DFT results

We ran HSE06 hybrid DFT on LaAg2Au2 (space group Immm, #71) (remark: doubtful: the cell and its end members may not have kept one structure) and found that its energy of mixing from LaAu4 and LaAg4 in the I4/mmm structure is -38.39 meV/atom. We ran mBEEF on LaAg3Au (space group Imm2, #44) (remark: doubtful: the cell and its end members may not have kept one structure) and found that its energy of mixing from LaAu4 and LaAg4 in the I4/mmm structure is -26.24 meV/atom.